According to SOGGA11, Ag5Au3O8 (space group P-1) (remark: doubtful: it includes the strain energy of another functional's geometry) has a mixing energy relative to AuO and AgO in the C2/c structure of 1.431 meV per atom.